Computed values

1. β-magnesium diphosphate (C2/m, #12): SevenNet-0+D3(BJ) (machine-learned potential) enthalpy of formation -2.65 eV per atom
2. UCoSn (P-62m, #189): DFT-PBEsol enthalpy of formation -0.11 eV per atom
3. BiGaSnTe (R3m, #160): OFR2 (remark: doubtful: it includes the strain energy of another functional's geometry) enthalpy of formation -0.11 eV per atom
4. ZrTi5NbBi (Amm2, #38): r²SCAN+SOC enthalpy of formation -0.03 eV per atom
5. Ba2Pt4InSn (P-3m1, #164): r²SCAN+SOC enthalpy of formation -0.74 eV per atom
6. Ca2InGaPN (Imm2, #44): DFT-HSE06 (remark: doubtful: it includes the strain energy of another functional's geometry) enthalpy of formation -0.60 eV per atom
7. ordered PbSn2Cd0.5Hg0.5Te4 (Fmmm, #69): SevenNet-0 (machine-learned potential) enthalpy of formation -0.32 eV per atom
8. ordered Ba2IrAl0.25Ga0.75 (R3m, #160): DFT-PBEsol enthalpy of formation -0.38 eV per atom
9. CaMgSi2P4 (I-4, #82): DFT-PBEsol enthalpy of formation -0.52 eV per atom
10. Pd3PtSn8 (Pm-3m, #221): LAK (remark: doubtful: it includes the strain energy of another functional's geometry) enthalpy of formation -0.21 eV per atom
11. Sr6HfO8 (Fm-3m, #225): DFT (LDA) (remark: doubtful: it includes the strain energy of another functional's geometry) enthalpy of formation -3.30 eV per atom
12. RbIrPoO6 (P312, #149): mBEEF (remark: doubtful: it includes the strain energy of another functional's geometry) enthalpy of formation -1.06 eV per atom
13. ScAu2AgGa2 (P-3m1, #164): DFT-r2SCAN enthalpy of formation -0.47 eV per atom
14. MoReSe4 (Pmmn, #59), two-dimensional crystal, thickness 1 layer: HSE06+D3(BJ) (remark: doubtful: it includes the strain energy of another functional's geometry) enthalpy of formation -0.29 eV per atom
15. ordered Hg0.5Zn0.5S0.5Te0.5 (Cm, #8): PET-MAD-S 1.6+D3(BJ) (machine-learned potential) enthalpy of formation -0.44 eV per atom
16. SrGaAlSe4 (P4/nbm, #125): DFT-r2SCAN enthalpy of formation -1.35 eV per atom
17. IrCoCuAl (F-43m, #216): DFT-r2SCAN enthalpy of formation -0.28 eV per atom
18. MgPtGa3 (I4mm, #107): MS-B86bl (remark: doubtful: it includes the strain energy of another functional's geometry) enthalpy of formation -0.44 eV per atom
19. SrLaCoH6 (F-43m): PET-OMat-S (machine-learned potential) enthalpy of formation -0.50 eV per atom
20. ordered Mg0.25Zn0.75S0.25Te0.75 (Amm2, #38): PBEsol+D3 enthalpy of formation -0.42 eV per atom
21. Ba2Ta5Nb3O12 (Fmmm): DFT-PBEsol enthalpy of formation -2.55 eV per atom
22. SrZn2GeSi (I4mm, #107): r²SCAN+SOC (remark: doubtful: it includes the strain energy of another functional's geometry) enthalpy of formation -0.39 eV per atom
23. AlBiSe (P21/m, #11): r²SCAN+D3(BJ) enthalpy of formation -0.50 eV per atom
24. BaMgSi (Pnma, #62): DFT (LDA) enthalpy of formation -0.42 eV per atom
25. SrMg2Ag2Sn2 (R-3m, #166): DFT (LDA) (remark: doubtful: it includes the strain energy of another functional's geometry) enthalpy of formation -0.40 eV per atom
26. SrPbCu4O6 (C2/m, #12): DFT (LDA) enthalpy of formation -1.27 eV per atom
27. MnFe5PdNi3 (P4mm, #99): SOGGA (remark: doubtful: it includes the strain energy of another functional's geometry) enthalpy of formation 0.08 eV per atom
28. HfTi5V2N4 (Pm): rVV10 (remark: doubtful: it includes the strain energy of another functional's geometry) enthalpy of formation -1.18 eV per atom
29. Zn3V2O8 (R-3m): r²SCAN+D3(BJ)-ATM enthalpy of formation -2.14 eV per atom
30. Ti8InPbSn2 (Imm2, #44): PET-OMAD-S (machine-learned potential) enthalpy of formation -0.28 eV per atom
31. V3C (Pmmn, #59): DFT-PBEsol enthalpy of formation -0.35 eV per atom
32. Si3C2Ge (Cm): PET-MAD-S 1.6 (machine-learned potential) enthalpy of formation 0.30 eV per atom